Computed values

hafnium dichloride in Pnma by r2SCAN+rVV10 → energy of formation -1.8 eV/atom
Na2CdO2 in Cc by r²SCAN → energy of formation -1.3 eV/atom
FeLi₃N₃Zr in R3m by r²SCAN → energy of formation -0.9 eV/atom
BCo₃O₅ ludwigite by r2SCAN+U → energy of formation -1.7 eV/atom